HSE06 with spin-orbit coupling where it matters, at 300 K gives ordered In0.25Al0.75Te [No. 186] a HSE06 density-of-states hole mass mdh of 0.50 m₀. HSE06 with spin-orbit coupling where it matters, at 300 K gives beta-CdP2 [P43212] a HSE06 density-of-states hole mass mdh of 1.83 m₀.